DFT results

Formula, Symmetry, System, Theory, Remark, Result
Cs2BaThS4, P2/m, "neutral Cs vacancy (site 1 of 2), 32-atom cell", DFT-PBEsol, doubtful, total spin magnetic moment of the cell 0.452 μ_B; highest spin magnetic moment among all atomic sites 0.041 μ_B
fergusonite-type YVO4, -, "sodium dopant on an yttrium site, 1 of 4 replaced", DFT-PBEsol, doubtful: it relaxed to a cell whose proportions differ from the given one's by over 8%, total spin magnetic moment of the cell 2 μ_B; highest spin magnetic moment among all atomic sites 0.188 μ_B
Ca5 S6 Sr1, C2/m, "arsenic dopant on a sulfur site (site 2 of 2), 1 of 24 replaced", r2SCAN+rVV10, -, total spin magnetic moment of the cell 1 μ_B; highest spin magnetic moment among all atomic sites 0.557 μ_B
ordered In0.75Al0.25N, Pc, "carbon dopant on a nitrogen site (site 4 of 4), 1 of 16 replaced", TASK, -, total spin magnetic moment of the cell 1 μ_B; highest spin magnetic moment among all atomic sites 0.314 μ_B
chalcopyrite CuGaS2, -, "tantalum dopant on a gallium site, 1 of 8 replaced", DFT (LDA), "doubtful: the moment doesn't fit the electron count, so bands are partly filled on this k-mesh", total spin magnetic moment of the cell 1.192 μ_B; highest spin magnetic moment among all atomic sites 0.620 μ_B
Cd2 S2 Te1 Zn1, Cm, "neutral zinc vacancy, supercell size: 36 atoms", DFT-PBEsol, doubtful, total spin magnetic moment of the cell 0.195 μ_B; highest spin magnetic moment among all atomic sites 0.028 μ_B
rhombohedral LaAlO3, -, "lead dopant on an aluminum site, with 12.5% lead", vdW-DF-cx, -, total spin magnetic moment of the cell 1 μ_B; highest spin magnetic moment among all atomic sites 0.273 μ_B
Cd2 Ga1 Li1 S4, I-42m, "neutral gallium vacancy, supercell size: 32 atoms", DFT-r2SCAN, -, total spin magnetic moment of the cell 3 μ_B; highest spin magnetic moment among all atomic sites 0.398 μ_B
At1 Ba2 F1 O1, C2/m, "neutral barium vacancy (5-fold site), supercell size: 30 atoms", DFT-r2SCAN, -, total spin magnetic moment of the cell 2 μ_B; highest spin magnetic moment among all atomic sites 0.634 μ_B
Au1 H1 S1, Aem2, "neutral sulfur on the gold site, supercell size: 48 atoms", DFT (LDA), doubtful, total spin magnetic moment of the cell 0.033 μ_B; highest spin magnetic moment among all atomic sites 0.008 μ_B
Cr1 Mn4 Se8, R-3m, "neutral selenium vacancy (3-fold site), supercell size: 26 atoms", DFT-HSE06, -, total spin magnetic moment of the cell 38 μ_B; highest spin magnetic moment among all atomic sites 4.359 μ_B
K3 Nb1 O9 Ta2, Cmmm, "neutral tantalum vacancy, supercell size: 30 atoms", DFT-HSE06, -, total spin magnetic moment of the cell 5 μ_B; highest spin magnetic moment among all atomic sites 0.993 μ_B
ordered Hf0.5Ti0.5O2, Pnc2, "neutral titanium vacancy, supercell size: 24 atoms", DFT-PBEsol, -, total spin magnetic moment of the cell 4 μ_B; highest spin magnetic moment among all atomic sites 0.571 μ_B
Cu2 O8 Sr5, I4/mmm, "neutral interstitial boron, supercell size: 45 atoms", AM05, doubtful, total spin magnetic moment of the cell 0.288 μ_B; highest spin magnetic moment among all atomic sites 0.120 μ_B
MgLa2VO6, R-3, "neutral V-on-La antisite, 30-atom cell", TASK, -, total spin magnetic moment of the cell 5 μ_B; highest spin magnetic moment among all atomic sites 2.132 μ_B
Mg2CdZn2O5, C2, "neutral Zn vacancy, 30-atom cell", BLYP, -, total spin magnetic moment of the cell 2 μ_B; highest spin magnetic moment among all atomic sites 0.358 μ_B
Ba1 Hg1 Se2, Pmc2_1, "chlorine dopant on a selenium site (site 4 of 4), 1 of 16 replaced", DFT-PBEsol, doubtful, total spin magnetic moment of the cell 0.329 μ_B; highest spin magnetic moment among all atomic sites 0.043 μ_B
CsYSnCl6, P312, "Se substituting for Cl, 2.78% Se", DFT-r2SCAN, -, total spin magnetic moment of the cell 1 μ_B; highest spin magnetic moment among all atomic sites 0.251 μ_B
Mn2CoAl, F-43m, "V substituting for Mn (next to 4 Co and 4 Mn), 1 in 16", r2SCAN+rVV10, doubtful, total spin magnetic moment of the cell 62 μ_B; highest spin magnetic moment among all atomic sites 3.760 μ_B
LiNbFeSn, F-43m, "neutral Sn-on-Fe antisite, 32-atom cell", DFT-PBEsol, "doubtful: the moment doesn't fit the electron count, so bands are partly filled on this k-mesh", total spin magnetic moment of the cell 1.629 μ_B; highest spin magnetic moment among all atomic sites 0.147 μ_B
mcbirneyite (Cu3V2O8), -, "ruthenium dopant on a copper site (5-fold site), 1 of 6 replaced", r2SCAN+rVV10, -, total spin magnetic moment of the cell 5 μ_B; highest spin magnetic moment among all atomic sites 0.901 μ_B
Ge1 Mg2 O8 Sn2, C2/m, "gallium dopant on a tin site, 1 of 4 replaced", OFR2, -, total spin magnetic moment of the cell 1 μ_B; highest spin magnetic moment among all atomic sites 0.453 μ_B
Mg2 O3 V1, Immm, "nitrogen dopant on an oxygen site (site 2 of 2), 1 of 18 replaced", r2SCAN+rVV10, doubtful, total spin magnetic moment of the cell 0.002 μ_B; highest spin magnetic moment among all atomic sites 2.269 μ_B
Mn1 N4 P1 Zn2, Fmm2, "indium dopant on a zinc site, 1 of 8 replaced", DFT-PBEsol, doubtful, total spin magnetic moment of the cell 0.000 μ_B; highest spin magnetic moment among all atomic sites 3.396 μ_B
Bi1 O6 Sb1 Zn2, R-3, "nitrogen dopant on an oxygen site, 1 of 18 replaced", r2SCAN+D3(BJ), "doubtful: the moment doesn't fit the electron count, so bands are partly filled on this k-mesh", total spin magnetic moment of the cell 0.531 μ_B; highest spin magnetic moment among all atomic sites 0.163 μ_B
Li2HgSiSe4, I-42m, "neutral Li vacancy, 32-atom cell", r2SCAN+rVV10, doubtful, total spin magnetic moment of the cell 0.334 μ_B; highest spin magnetic moment among all atomic sites 0.039 μ_B
B1 Mg3 N3, P4/mmm, "phosphorus dopant on a boron site, 1 of 8 replaced", HISS, doubtful, total spin magnetic moment of the cell 2 μ_B
C4 Fe1 Hg1 N4 S4, I-4, "boron dopant on a carbon site, with 12.5% boron", r2SCAN+rVV10, -, total spin magnetic moment of the cell 9 μ_B; highest spin magnetic moment among all atomic sites 3.629 μ_B
BaCo3NiO8, R-3m, "Rh substituting for Ni, 1 in 4", DFT-HSE06, -, total spin magnetic moment of the cell 5 μ_B; highest spin magnetic moment among all atomic sites 0.604 μ_B
chalcopyrite AgInS2, I-42d, "titanium dopant on a silver site, 1 of 8 replaced", DFT-r2SCAN, "doubtful: the moment doesn't fit the electron count, so bands are partly filled on this k-mesh", total spin magnetic moment of the cell 1.888 μ_B; highest spin magnetic moment among all atomic sites 1.433 μ_B
In2MnZnF6, Fm-3m, "Cd substituting for Zn, 1 in 4", LDA+U, -, total spin magnetic moment of the cell 20 μ_B; highest spin magnetic moment among all atomic sites 4.681 μ_B
cassiterite (SnO2), -, "lutetium dopant on a tin site, 1 of 8 replaced", DFT-r2SCAN, "doubtful: the moment doesn't fit the electron count, so bands are partly filled on this k-mesh", total spin magnetic moment of the cell 0.656 μ_B; highest spin magnetic moment among all atomic sites 0.098 μ_B